Calculated properties

At the DFT-PBEsol level, Ba$_{2}$CoAuN (P4/mmm, #123) (+1% (001) biaxial strain) shows a density of states within about 0.2 eV of the Fermi level of 0.466 states/eV per atom, an energy relative to the unstrained cell of 1.808 meV/atom and a mean in-plane stress, positive in tension of 1.353 GPa.

At the DFT-PBEsol level, Cu3Au-type PtNi$_{3}$ (uniaxial strain ∥ [110]: +3%) shows a density of 13.07 g/cm³, a mean distance to the nearest neighbour of 2.542 Å, a shortest distance from Ni to its first shell of neighbours of 2.542 Å, a longest distance from Ni to its first shell of neighbours of 2.621 Å and a mean transverse strain of -0.908 %.

According to PET-OMat-S (machine-learned potential), Ga$_{2}$Al$_{4}$As$_{3}$Bi$_{3}$ (P3m1, #156) (remark: without LO-TO splitting) has a highest zone-center phonon of 343 cm-1.

According to DFT-PBEsol, KBe$_{2}$BO$_{3}$Br$_{2}$ (R32, #155) has a volume of 18 Å³/atom.

According to PET-OMat-S (machine-learned potential), TiVPd$_{10}$ (C2/m, #12) has a bulk modulus of 167 GPa.

At the PBE0 level, Ba2AlGeP (P21/m) (on the lattice of Ba2AlSnP) shows a calculated smallest direct gap of 1.552 eV.

At the rSCAN level, GeSe (Pm-3m) shows a density of states within about 0.2 eV of the Fermi level of 0.559 states/eV per atom and a mean Fermi velocity of 7.424 10⁵ m/s.

According to GAM, delafossite YCuO2 (R-3m) has a formation energy of -2.1 eV/atom.

According to hybrid DFT (HSE06), Sr2Cu2O5 (Pbam) (+1.2% uniaxial strain along [100]) has an energy relative to the unstrained cell of 0.705 meV/atom and a uniaxial stress, positive in tension of 1.506 GPa.

According to hybrid DFT (HSE06), Li$_{14}$Mn$_{2}$O$_{9}$ (P$\bar{3}$, #147) has a largest spin moment on one atom of 4.071 μB.

At the DFT-PBEsol level, SrCu2O2 (I41/amd) (+1.5% uniaxial strain along [110]) shows a hole mass (harmonic mean over directions) of 0.707 m_e, an energy relative to the unstrained cell of 0.503 meV/atom and a uniaxial stress, positive in tension of 0.862 GPa.

At the HISS level, TaMoRuCo$_{4}$Rh (Amm2, #38) shows a density of states within about 0.2 eV of the Fermi level of 0.352 states/eV per atom.

According to DSH, C32H26P2O4 (P-1) has a calculated band gap of 2.4 eV.

According to DFT (r2SCAN), Mn$_{5}$Fe (Cm, #8) has a shortest distance from Mn to its first shell of neighbours of 2.389 Å and a longest distance from Mn to its first shell of neighbours of 2.479 Å.

According to SevenNet-l3i5 (machine-learned potential), LiSr$_{2}$CuO$_{4}$ (P4/mmm, #123) has an elastic constant C44 of 40.75 GPa, a Poisson's ratio (Hill average) of 0.238, a longitudinal speed of sound in a polycrystal of 5.599 km/s, a transverse speed of sound in a polycrystal of 3.282 km/s and an elastic Debye temperature of 455.1 K.

At the PET-OMat-S (machine-learned potential) level, Nb8Re (I4/mmm) shows a shear modulus (Hill average) of 26.66 GPa, a Young's modulus (Hill average) of 76.34 GPa, an elastic constant C11 of 258.1 GPa, an elastic constant C12 of 146.3 GPa, an elastic constant C13 of 148.6 GPa and an elastic constant C33 of 270.8 GPa.

According to DFT (r2SCAN), Ti$_{2}$WAl (P4/mmm, #123) has a density of states within about 0.2 eV of the Fermi level of 0.546 states/eV per atom, a mean Fermi velocity of 4.188 10⁵ m/s, a shear modulus (Hill average) of 78.95 GPa, a Young's modulus (Hill average) of 202.1 GPa, an elastic constant C11 of 247.7 GPa and an elastic constant C12 of 122.4 GPa.

At the DFT (r2SCAN) level, Ru3NiGe4 (Pm) shows a calculated band gap of 0.0 eV.

According to DFT-PBEsol, RbCrSe$_{2}$O$_{8}$ (P$\bar{3}$, #147) (with the lattice vectors of RbCrS$_{2}$O$_{8}$) has a largest spin moment on one atom of 2.707 μB.

According to SevenNet-0 (machine-learned potential), Ru$_{3}$AgCu$_{4}$ (Cm, #8) has a formation energy of 0.3 eV/atom.

At the hybrid DFT (HSE06) level, HfPdBi (P$\bar{6}$2m, #189) shows a density of states within about 0.2 eV of the Fermi level of 0.643 states/eV per atom.

At the SG4 level, C$_{8}$H$_{4}$N$_{2}$S$_{2}$ (P2$_{1}$/c, #14) (at p = 6 GPa) (remark: doubtful) shows an electron effective mass of 3.69 m_e.

According to MACE-MPA-0 (machine-learned potential), MoCo$_{5}$Si$_{4}$ (P4/mmm, #123) has a bulk modulus of 252 GPa.

According to SevenNet-l3i5 (machine-learned potential), Rb2ZnCl2Br2 (I4/mmm) has an elastic constant C44 of 1.98 GPa, a Poisson's ratio (Hill average) of 0.344, a longitudinal speed of sound in a polycrystal of 2.520 km/s, a transverse speed of sound in a polycrystal of 1.228 km/s and an elastic Debye temperature of 129.7 K.